First-principles data

Calculations on the reaction Si-Si + HBr → Si-Br + H-Si of one molecule with one Si-Si bond in a-SiOₓ (x = 1.75, Si40O70 model) (lowest-lying among such bonds considered) with rev-vdW-DF2 on r²SCAN+rVV10 geometries (remark: barely checked against measurements; the glass is a bond-switching model; probably about 0.2 eV too low, to judge by coupled cluster on molecules) yield an ETS (vs. free gas + empty glass) of 0.84 eV.